Computed values

Calculations on tellurium (space group Pm-3m, cubic) with GW (G₀W₀@PBEsol) yield a theoretical energy band gap of 0.00 eV. When Te (P3121) is measured, the band gap is 0.34 eV (crystalline Te). With PBEsol, we obtain for SrCuSe2 (strontium copper selenide) (space group Cmcm, orthorhombic) (at the lattice parameters of SrCuS2) a theoretical energy band gap of 0.00 eV. With PBEsol, we obtain for La3LuSc2O9 (lanthanum lutetium scandium oxide) (space group P3m1, trigonal) (biaxial ε_∥ = -1%, (0001) plane) a theoretical energy band gap of 2.67 eV. Calculations on ordered Ta0.5Nb0.5S2 (space group P2/m, monoclinic) with HSE06+D3(BJ) yield a theoretical energy band gap of 0.00 eV. With LDA, we obtain for zinc blende Si0.5Ge0.5 a theoretical energy band gap of 0.44 eV. Experimentally, Si0.5Ge0.5 (alloy, amorphous) has an optical gap of 1.43 eV (film, hydrogenated a-Si,Ge:H, about 50 at.% Ge, magnetron sputtered, Tauc plot). Calculations on Mg4HgS2Te3 (space group Cm) (on the lattice of Cd4HgS2Te3) with WC yield a theoretical energy band gap of 1.13 eV. Calculations on intermetallic Ru2Ir9Co (space group P4/mmm, tetragonal) (under 3 GPa) with BLYP yield a theoretical energy band gap of 0.00 eV. Calculations on sulphur hexafluoride (space group Im-3m, cubic) (under 6 GPa) with evGW0@r2SCAN yield a theoretical energy band gap of 13.53 eV. Calculations on manganese(II) hexafluorotitanate (space group P-1, triclinic) (biaxial ε_∥ = -1%, (010) plane) with GW (G₀W₀@r2SCAN) yield a theoretical energy band gap of 4.59 eV. Calculations on VS2 (space group P63mc) with TPSS yield a theoretical energy band gap of 0.00 eV. Calculations on C2H6N10O2 (space group P-1, triclinic) with DD-r2SCANH yield a theoretical energy band gap of 6.47 eV. With HSE06, we obtain for ordered Cu3VS2Te0.5Se1.5 (space group Cm, monoclinic) (biaxial ε_∥ = -0.5%, (001) plane) a theoretical energy band gap of 1.65 eV. With HSE06, we obtain for intermetallic Mg2GdPd (space group I4/mmm, tetragonal) a theoretical energy band gap of 0.00 eV. With MVS, we obtain for CdSbO2F (space group P21/m) a theoretical energy band gap of 2.65 eV. With HSEsol, we obtain for Ta2HfC (tantalum hafnium carbide) (space group P63/mmc, hexagonal) (under 15 GPa) a theoretical energy band gap of 0.00 eV. Calculations on intermetallic Zr5Tl (space group Cmmm, orthorhombic) with AM05 yield a theoretical energy band gap of 0.00 eV.